DFT results

Crystal, System, Functional, Remark, Energy of adsorption before reaction (negative = favourable) [eV], E(product) − E(separated reactants) [eV]
"Si(100)-(2×1), with one H on each dimer atom", "etch step (*Si)2(*SiH)SnF + HF(g) → (*Si)2SnF2 + *SiH2 (HF breaking the Sn-Si dimer bond; Sn in place of the reacting Si atom), 1.18 nm² cell", HSE06-D3(BJ)//r²SCAN+rVV10 with a ωB97M-V cluster correction, not checked against measurements, -0.56, -0.52